According to PBEsol, CoNiCuSn in Pm (2/2 SL) has a volume of 13 Å³ per atom.

At the PET-MAD-S 1.6 (machine-learned potential) level, BaCaHg2Ge2 in P-3m1 (1/1 SL) shows a volume of 27 Å³ per atom.

At the HSE06 level, Ti3V3MoFe in R3 (1/1 SL) shows a volume of 14 Å³ per atom.

According to MACE-MPA-0 (machine-learned potential), AgInSeS in Pc (2/2 SL) has a volume of 27 Å³ per atom.

According to MS-B86bl, PbSnTeSe in Pc (2/2 SL) has a volume of 32 Å³ per atom.

According to HISS, ordered NdCd0.5Hg0.5 in P4/mmm (1/1 SL) (remark: doubtful: the cells may be in different spin or electronic states, so their differences needn't come from the stated change) has a volume of 28 Å³ per atom.

At the r²SCAN level, Cs2Tl2NiPdSe4 in Pmn2_1 (2/2 SL) shows a volume of 30 Å³ per atom.

According to r²SCAN, Ta5V5Ru2 in Pmma (2/2 SL) has a volume of 15 Å³ per atom.

According to HSE06, Pb3SnTe4 in C2/m has a volume of 34 Å³ per atom.

According to PET-OMat-S (machine-learned potential), CoCuF4 in Cmmm (1/1 SL) has a volume of 12 Å³ per atom.

At the GFN1-xTB (tight binding) level, WNbSe2S2 in P-6m2 (2/2 SL) (remark: doubtful: it relaxed to a cell whose proportions differ from the given one's by over 8%) shows a volume of 17 Å³ per atom.

According to PET-MAD-S 1.6 (machine-learned potential), Zn2Sn2Ge2P2BiAs in P1 (1/1 SL) has a volume of 23 Å³ per atom.

At the PET-OMat-S (machine-learned potential) level, MnFeCo in Cmmm (1/1 SL) shows a volume of 11 Å³ per atom.

According to r²SCAN, TaTiSi2 in P2_1/m (4/4 SL) has a volume of 15 Å³ per atom.

According to LDA+SOC, CePt4 in I4/mmm has a volume of 18 Å³ per atom.

At the EAM (force field) level, Co2Cu3Pd3 in Pmmm (1/1 SL) (remark: doubtful: it relaxed to a cell whose proportions differ from the given one's by over 8%) shows a volume of 13 Å³ per atom.

According to PBEsol, Hf2CdC in Cmcm has a volume of 17 Å³ per atom.

At the PBEsol level, Sr4CdInSi2 in Pmm2 (2/2 SL) shows a volume of 31 Å³ per atom.

According to r²SCAN, Sc4Ir2CoNi in R-3m (1/1 SL) has a volume of 16 Å³ per atom.

At the SOGGA level, TiMnCo4Sn2 in P4/mmm (1/1 SL) shows a volume of 13 Å³ per atom.

According to HSE06, HfTaW2Si2 in Fmm2 has a volume of 16 Å³ per atom.

At the r²SCAN level, MnFeCo2Si2 in Pmc21 (1 + 1 superlattice) shows a volume of 12 Å³ per atom.

According to r²SCAN+D3(BJ), ordered ZnSe0.5S0.5 in P-4m2 (4/4 SL) has a volume of 21 Å³ per atom.

At the HSE06 level, YSn in Cmcm shows a volume of 27 Å³ per atom.